Calculated properties

formula & space group & system & functional & result & observed \\
\hline
MgZrCo2Ni2 & Imm2 & 1 + 1 superlattice & rVV10 & density of states within about 0.4 eV of the Fermi level 1.024 states/eV per atom; spin polarisation near the Fermi level -29.42 %; shear modulus (Hill average) 71.89 GPa; Young's modulus (Hill average) 186.3 GPa; highest zone-centre vibration of the computed cell 337.7 cm⁻¹; largest spin moment on one atom 0.834 μB & - \\
Sc₂Ni₈ZnAu & P-4m2, tetragonal & superlattice period 1 + 1 & WC & density of states within about 0.4 eV of the Fermi level 0.929 states/eV per atom & - \\
SrRh2B2 & Fddd & - & OFR2 & density of states within about 0.4 eV of the Fermi level 0.242 states/eV per atom & - \\
Cr₃Cu & Pm-3n, cubic & - & r²SCAN & density of states within about 0.4 eV of the Fermi level 1.040 states/eV per atom & - \\
Cr2FeGa & Immm & - & GGA-PBEsol & density of states within about 0.4 eV of the Fermi level 0.888 states/eV per atom & - \\
Ag₂Pt & P-3m1, trigonal & - & DFT-LDA & density of states within about 0.4 eV of the Fermi level 0.351 states/eV per atom & - \\
Mn₂N & Pnnm, orthorhombic & - & r²SCAN & density of states within about 0.4 eV of the Fermi level 0.490 states/eV per atom; spin polarisation near the Fermi level -16.64 %; largest spin moment on one atom 2.488 μB & Mn2N (orthorhombic, Pbcn): ordered moment 1.6 μB (for Mn, 120 K) \\
LaYCd₆ & P4/mmm, tetragonal & superlattice period 1 + 1 & HSE & density of states within about 0.4 eV of the Fermi level 0.302 states/eV per atom & - \\
MnMoCo₂Ni₄ & P4/mmm, tetragonal & superlattice period 1 + 1 & SCAN+rVV10 & density of states within about 0.4 eV of the Fermi level 0.727 states/eV per atom; spin polarisation near the Fermi level -2.22 %; largest spin moment on one atom 3.643 μB & - \\
Hf6SnGeN2 & Amm2 & 1 + 1 superlattice & MS0 & density of states within about 0.4 eV of the Fermi level 0.414 states/eV per atom & - \\
Ta2Rh2CuAu & P4mm & 1 + 1 superlattice & r²SCAN & density of states within about 0.4 eV of the Fermi level 0.556 states/eV per atom & - \\
LaAlY₂Ag₄ & P4/nmm, tetragonal & superlattice period 2 + 2 & r²SCAN & density of states within about 0.4 eV of the Fermi level 0.654 states/eV per atom & - \\